We ran HSE06 on Hg6TeS5 (P1) (remark: doubtful: it includes the strain energy of another functional's geometry) and found that its energy of mixing from HgTe and HgS in the P3221 structure is 15.13 meV/atom.